Computed values

Within PET-OMat-S (machine-learned potential), W2Co3Al (No. 65) is found to have a cell volume per atom of 13 Å3/atom.